formula	case	theory	remark	initial-state O 1s core-level shift (CLS) from the mean O binding energy in the defect-free film [eV]	O 1s BE shift (initial state only, same atom, defective minus pristine) [eV]
amorphous In-Zn oxide (In:Zn = 1:3)	O atom (bonded to 2 In and 2 Zn; 3.30 Å from the defect) at an O vacancy (charge +2; the missing O was bonded to 1 In and 3 Zn; nearest metals Zn at 2.1 Å, Zn at 2.1 Å, In at 2.5 Å, Zn at 2.8 Å and In at 3.3 Å)	r2SCAN	not checked against measurements; a learned potential made the glass; without the cell's charged background, about 0.2 eV higher per unit of positive charge; with the core hole its sign may differ	0.06	0.06
amorphous In2O3 (a-In2O3)	O atom (bonded to 3 In; 3.13 Å from the defect) at an O vacancy holding one H (charge -1; as H on metal; the missing O was bonded to 3 In; nearest metals In at 1.7 Å, In at 1.9 Å, In at 2.2 Å, In at 3.3 Å and In at 3.7 Å)	r2SCAN	not checked against measurements; a learned potential made the glass; the structure isn't a minimum in HSE06; it may ionize in a larger cell; metals trap two of the electrons, and in HSE06 such forms are almost never as stable as charge +1; without the cell's charged background, about 0.2 eV higher per unit of positive charge; with the core hole its sign may differ	0.01	0.07
amorphous In-Ga-Zn oxide (In:Ga:Zn = 10:1:1)	O atom (bonded to 3 In and 1 Zn; to 4 In without the defect; 2.90 Å from the defect) at an O vacancy holding one H (charge -1; as H on metal; the missing O was bonded to 4 In; nearest metals In at 2.0 Å, In at 2.4 Å, Zn at 2.6 Å, In at 2.8 Å and In at 2.8 Å)	r2SCAN	not checked against measurements; a learned potential made the glass; it may ionize in a larger cell; metals trap two of the electrons, and in HSE06 such forms are almost never as stable as charge +1; includes a lasting rearrangement of the glass; without the cell's charged background, about 0.2 eV higher per unit of positive charge; with the core hole its sign may differ	0.39	0.34
a-InGaO (In:Ga = 1:2)	O atom (of a hydroxyl; neighbours Ga at 1.94 Å (which has 4 O), In at 2.13 Å (6 O); H at 0.984 Å; 0.98 Å from the defect) at interstitial H (charge -1; as a hydroxyl; nearest metals Ga at 2.5 Å, In at 2.6 Å, Ga at 2.8 Å, In at 2.9 Å and Ga at 2.9 Å)	r2SCAN	not checked against measurements; a learned potential made the glass; metals trap two of the electrons, and in HSE06 such forms are almost never as stable as charge +1; includes a lasting rearrangement of the glass; without the cell's charged background, about 0.2 eV higher per unit of positive charge; with the core hole its sign may differ	0.30	-0.26
amorphous oxide with a metal composition of In:Ga:Zn = 2:3:1	O atom (bonded to 1 In and 2 Ga; 2.91 Å from the defect) at interstitial H (charge +1; as a hydroxyl; nearest metals Ga at 2.4 Å, Ga at 2.5 Å, Ga at 3.2 Å, Ga at 3.2 Å and In at 3.5 Å)	r2SCAN	not checked against measurements; a learned potential made the glass; includes a lasting rearrangement of the glass; without the cell's charged background, about 0.2 eV higher per unit of positive charge; with the core hole its sign may differ	-0.44	0.17
a-GaZnO (Ga:Zn = 1:2)	O atom (bonded to 3 Ga; 2.34 Å from the defect) at an O vacancy holding two H (charge +2; as one H on metal and a hydroxyl; the missing O was bonded to 2 Ga and 1 Zn; nearest metals Ga at 1.9 Å, Ga at 1.9 Å, Ga at 2.9 Å, Zn at 3.0 Å and Zn at 3.3 Å)	r2SCAN	not checked against measurements; a learned potential made the glass; without the cell's charged background, about 0.2 eV higher per unit of positive charge; with the core hole its sign may differ	0.98	0.81
amorphous Ga2O3	O atom (bonded to 3 Ga; 1.86 Å from the defect) at interstitial H (charge +1; as a hydroxyl; nearest metals Ga at 2.5 Å, Ga at 2.5 Å, Ga at 2.7 Å, Ga at 2.9 Å and Ga at 3.1 Å)	r2SCAN	not checked against measurements; a learned potential made the glass; without the cell's charged background, about 0.2 eV higher per unit of positive charge; with the core hole its sign may differ	0.17	0.35
amorphous In-Ga-Zn oxide (In:Ga:Zn = 1:3:6)	O atom (bonded to 2 Ga and 1 Zn; 2.99 Å from the defect) at an O vacancy (charge +2; the missing O was bonded to 1 Ga and 2 Zn; nearest metals Zn at 2.3 Å, Zn at 2.4 Å, Zn at 2.9 Å, Ga at 3.0 Å and Ga at 3.1 Å)	r2SCAN	not checked against measurements; a learned potential made the glass; includes a lasting rearrangement of the glass; without the cell's charged background, about 0.2 eV higher per unit of positive charge; with the core hole its sign may differ	0.16	0.06
amorphous oxide with a metal composition of In:Ga:Zn = 2:1:2	O atom (bonded to 3 In and 1 Zn; 2.72 Å from the defect) at an O vacancy holding one H (charge +1; as H on metal; the missing O was bonded to 3 In and 1 Zn; nearest metals In at 1.8 Å, Zn at 2.0 Å, In at 2.2 Å, Ga at 3.5 Å and Zn at 3.7 Å)	r2SCAN	not checked against measurements; a learned potential made the glass; includes a lasting rearrangement of the glass; without the cell's charged background, about 0.2 eV higher per unit of positive charge; with the core hole its sign may differ	-0.20	0.15
a-GaZnO (Ga:Zn = 1:5)	O atom (bonded to 1 Ga and 2 Zn; 2.94 Å from the defect) at an O vacancy holding two H (charge 0; as two H on metals; the missing O was bonded to 1 Ga and 3 Zn; nearest metals Ga at 1.6 Å, Zn at 2.1 Å, Zn at 2.2 Å, Zn at 3.0 Å and Zn at 3.5 Å)	r2SCAN	not checked against measurements; a learned potential made the glass; includes a lasting rearrangement of the glass; with the core hole its sign may differ	-0.38	0.12
a-InZnO (In:Zn = 5:1)	O atom (bonded to 3 In and 1 Zn; 3.98 Å from the defect) (the lower in shift of 2 such) at interstitial H (charge +1; as a hydroxyl; nearest metals In at 2.6 Å, In at 2.7 Å, In at 2.7 Å, In at 2.8 Å and In at 2.8 Å)	r2SCAN	not checked against measurements; a learned potential made the glass; without the cell's charged background, about 0.2 eV higher per unit of positive charge; with the core hole its sign may differ	-0.19	-0.01
a-InZnO (In:Zn = 1:2)	O atom (bonded to 2 In and 2 Zn; to 2 In and 1 Zn without the defect; 3.73 Å from the defect) at an O vacancy holding one H (charge -1; as H on metal; the missing O was bonded to 2 In and 2 Zn; nearest metals In at 1.9 Å, Zn at 2.1 Å, Zn at 2.1 Å, In at 2.2 Å and Zn at 3.5 Å)	r2SCAN	not checked against measurements; a learned potential made the glass; it may ionize in a larger cell; metals trap two of the electrons, and in HSE06 such forms are almost never as stable as charge +1; without the cell's charged background, about 0.2 eV higher per unit of positive charge; with the core hole its sign may differ	-0.34	-0.12
amorphous oxide with a metal composition of In:Ga:Zn = 1:1:2	O atom (bonded to 1 Ga and 3 Zn; to 1 Ga and 2 Zn without the defect; 2.44 Å from the defect) at an O vacancy with one H 2.4 Å away (charge -1; as H on metal; the missing O was bonded to 1 In, 1 Ga and 2 Zn; the metals nearest to the vacant site are Zn at 1.5 Å, Zn at 1.6 Å, In at 2.0 Å, Ga at 3.0 Å and Ga at 3.6 Å)	r2SCAN	not checked against measurements; a learned potential made the glass; it may ionize in a larger cell; metals trap two of the electrons, and in HSE06 such forms are almost never as stable as charge +1; includes a lasting rearrangement of the glass; without the cell's charged background, about 0.2 eV higher per unit of positive charge; with the core hole its sign may differ	-0.04	-0.22
amorphous In-Zn oxide (In:Zn = 1:5)	O atom (bonded to 4 Zn; 2.92 Å from the defect) at an O vacancy holding one H (charge -1; as H on metal; the missing O was bonded to 4 Zn; nearest metals Zn at 1.7 Å, Zn at 1.8 Å, Zn at 1.9 Å, Zn at 2.1 Å and Zn at 3.2 Å)	r2SCAN	not checked against measurements; a learned potential made the glass; it may ionize in a larger cell; metals trap two of the electrons, and in HSE06 such forms are almost never as stable as charge +1; without the cell's charged background, about 0.2 eV higher per unit of positive charge; with the core hole its sign may differ	0.12	-0.04
a-GaZnO (Ga:Zn = 5:1)	O atom (bonded to 3 Ga; 2.77 Å from the defect) at an O vacancy (charge +2; the missing O was bonded to 3 Ga; nearest metals Ga at 2.2 Å, Ga at 2.4 Å, Ga at 2.5 Å, Ga at 2.5 Å and Ga at 2.8 Å)	r2SCAN	not checked against measurements; a learned potential made the glass; includes a lasting rearrangement of the glass; without the cell's charged background, about 0.2 eV higher per unit of positive charge; with the core hole its sign may differ	0.24	0.30
amorphous InGaZnO4 (cooled at 3 K/ps)	O atom (bonded to 3 In and 1 Zn; 2.84 Å from the defect) at an O vacancy (charge +2; the missing O was bonded to 2 In and 2 Zn; nearest metals Zn at 2.1 Å, In at 2.2 Å, In at 2.3 Å, Zn at 2.5 Å and Ga at 2.7 Å)	r2SCAN	not checked against measurements; a learned potential made the glass; includes a lasting rearrangement of the glass; without the cell's charged background, about 0.2 eV higher per unit of positive charge; with the core hole its sign may differ	0.02	-0.21
a-InGaO (In:Ga = 2:1)	O atom (bonded to 2 In and 1 Ga; 2.14 Å from the defect) at an O vacancy (charge +2; the missing O was bonded to 2 In and 1 Ga; nearest metals Ga at 2.0 Å, In at 2.0 Å, In at 2.5 Å, In at 3.4 Å and In at 3.4 Å)	r2SCAN	not checked against measurements; a learned potential made the glass; without the cell's charged background, about 0.2 eV higher per unit of positive charge; with the core hole its sign may differ	0.20	0.89
amorphous oxide with a metal composition of In:Ga:Zn = 1:4:1	O atom (bonded to 2 In, 1 Ga and 1 Zn; 3.21 Å from the defect) at an O vacancy holding one H (charge +1; as H on metal; the missing O was bonded to 2 Ga and 1 Zn; nearest metals Zn at 1.6 Å, Ga at 1.7 Å, Ga at 3.1 Å, Ga at 3.1 Å and Ga at 3.3 Å)	r2SCAN	not checked against measurements; a learned potential made the glass; without the cell's charged background, about 0.2 eV higher per unit of positive charge; with the core hole its sign may differ	0.18	0.07
a-GaZnO (Ga:Zn = 2:1)	O atom (bonded to 2 Ga and 1 Zn; 3.38 Å from the defect) at interstitial H (charge -1; as a hydroxyl; nearest metals Ga at 2.4 Å, Zn at 2.7 Å, Ga at 2.8 Å, Ga at 3.0 Å and Ga at 3.0 Å)	r2SCAN	not checked against measurements; a learned potential made the glass; metals trap two of the electrons; without the cell's charged background, about 0.2 eV higher per unit of positive charge; with the core hole its sign may differ	0.06	-0.18
amorphous In-Ga-Zn oxide (In:Ga:Zn = 1:2:1)	O atom (bonded to 1 In and 2 Ga; 3.56 Å from the defect) (the higher in shift of 2 such) at an O vacancy holding two H (charge +2; as one H on metal and a hydroxyl; the missing O was bonded to 1 In, 1 Ga and 1 Zn; nearest metals Zn at 1.9 Å, Ga at 2.1 Å, In at 2.9 Å, Ga at 3.3 Å and Ga at 3.3 Å)	r2SCAN	not checked against measurements; a learned potential made the glass; without the cell's charged background, about 0.2 eV higher per unit of positive charge; with the core hole its sign may differ	-0.03	0.23
amorphous oxide with a metal composition of In:Ga:Zn = 3:2:1	O atom (bonded to 2 Ga and 1 Zn; 3.29 Å from the defect) at an O vacancy holding one H (charge -1; as H on metal; the missing O was bonded to 2 In, 1 Ga and 1 Zn; nearest metals Ga at 1.9 Å, Zn at 2.1 Å, In at 2.2 Å, In at 2.4 Å and In at 3.6 Å)	r2SCAN	not checked against measurements; a learned potential made the glass; it may ionize in a larger cell; metals trap two of the electrons, and in HSE06 such forms are almost never as stable as charge +1; without the cell's charged background, about 0.2 eV higher per unit of positive charge; with the core hole its sign may differ	-0.10	-0.07
a-GaZnO (Ga:Zn = 1:1)	O atom (bonded to 2 Ga and 1 Zn; 3.09 Å from the defect) at interstitial H (charge -1; as H on metal; nearest metals Zn at 1.6 Å, Zn at 1.8 Å, Ga at 3.1 Å, Ga at 3.1 Å and Zn at 3.3 Å)	r2SCAN	not checked against measurements; a learned potential made the glass; usually not the lowest form at this charge; without the cell's charged background, about 0.2 eV higher per unit of positive charge; with the core hole its sign may differ	-0.10	0.01
amorphous oxide with a metal composition of In:Ga:Zn = 5:1:3	O atom (bonded to 1 In and 3 Zn; 2.96 Å from the defect) at an O vacancy holding two H (charge +2; as one H on metal and a hydroxyl; the missing O was bonded to 2 In, 1 Ga and 1 Zn; nearest metals In at 2.2 Å, Zn at 2.2 Å, In at 2.3 Å, Ga at 2.3 Å and In at 3.4 Å)	r2SCAN	not checked against measurements; a learned potential made the glass; without the cell's charged background, about 0.2 eV higher per unit of positive charge; with the core hole its sign may differ	0.54	0.39
amorphous In-Zn oxide (In:Zn = 2:1)	O atom (of a hydroxyl; neighbours Zn at 2.00 Å (which has 4 O), Zn at 2.08 Å (5 O), In at 2.30 Å (6 O); H at 0.976 Å; 0.98 Å from the defect) at interstitial H (charge -1; as a hydroxyl; nearest metals Zn at 2.4 Å, Zn at 2.5 Å, In at 2.7 Å, In at 2.8 Å and In at 3.0 Å)	r2SCAN	not checked against measurements; a learned potential made the glass; metals trap two of the electrons, and in HSE06 such forms are almost never as stable as charge +1; includes a lasting rearrangement of the glass; without the cell's charged background, about 0.2 eV higher per unit of positive charge; with the core hole its sign may differ	0.40	0.51